Simulation summary

Calculations on ATO-framework SiO2 at T = 264 K and P = 3.5 bar (10% Kr in Ar, emptied to 0.02 bar) with VASP (rev-vdW-DF2) yield a cyclic working capacity of 0.461 mmol/g.
Calculations on the CAN-structured AlPO4 molecular sieve under 3 bar at 325 K (10% CF4 in N2, emptied to 0.02 bar) with our DFT code (PBE-D4) yield a cyclic working capacity of 0.484 mmol/g.
With our DFT code (PBE-D4), we obtain for ATS-BPO4 (400 K, 2 bar) (10% SF6 in N2, emptied to 0.02 bar) a cyclic working capacity of 0.345 mmol/g and a fraction desorbed of 34.4 %.
With our DFT code (rVV10), we obtain for ATS-GeO2 (305 K, 8 bar) (10% CF4 in N2, emptied to 0.02 bar) a cyclic working capacity of 0.665 mmol/g and a fraction desorbed of 54.4 %.
With VASP (PBE-TS), we obtain for the CAN-structured GaPO4 molecular sieve under 8 bar at 315 K (10% CF4 in N2, emptied to 0.02 bar) a cyclic working capacity of 0.173 mmol/g and a fraction desorbed of 20.3 %.